r2SCAN+SOC predicts that K4H3F (I4/mmm) has a calculated direct gap Eg,dir of 4.142 eV.
PBEsol gives B2 AlRu (Pm-3m) (-0.75% biaxial strain in the (110) plane) (remark: without LO-TO splitting) a top zone-centre optical mode of 337 cm-1.
r2SCAN+SOC gives Mn4Fe (I4/m) (at 8 GPa) a calculated bandgap of 0.00 eV.
MACE-MPA-0+D3(BJ) (machine-learned potential) predicts that NbOI3 (C2/m) has an E_form of -1.36 eV/atom.